Computed values

Within PET-MAD-S 1.6 (machine-learned potential), Cs2NaBr3 in P-3m1 is found to have an incompressibility of 15 GPa.

orthorhombic Mo3Al5 in Pmmm was studied in MACE-MPA-0 (machine-learned potential) (remark: doubtful: it relaxed to a cell whose proportions differ from the given one's by over 8%), where its incompressibility equals 161 GPa.

tetragonal BiLiOS in P4/nmm was studied in LDA, where its incompressibility equals 79 GPa.

hexagonal Mg4PI5 in P-62m was studied in PBE, where its incompressibility equals 22 GPa.

Within PET-OMat-S (machine-learned potential), monoclinic B4N3P in Cm is found to have an incompressibility of 272 GPa.

Mg2CdZn2O5 in Imm2 was studied in PBEsol, where its incompressibility equals 126 GPa.

Within r2SCAN, damiaoite (PtIn2) is found to have an incompressibility of 107 GPa.

2H-Si0.5Ge0.5 was studied in r2SCAN, where its incompressibility equals 85 GPa.

tetragonal In2AlSb3 in I-4m2 was studied in LDA, where its incompressibility equals 50 GPa.

Within SevenNet-l3i5 (machine-learned potential), monoclinic ordered K0.5Na0.5Co2Se2 in C2/m is found to have an incompressibility of 39 GPa.

trigonal TiW2NbCo8 in P3m1 was studied in SevenNet-l3i5 (machine-learned potential), where its incompressibility equals 238 GPa.

cubic Cd3Sb2 in Pn-3m was studied in PBEsol, where its incompressibility equals 43 GPa.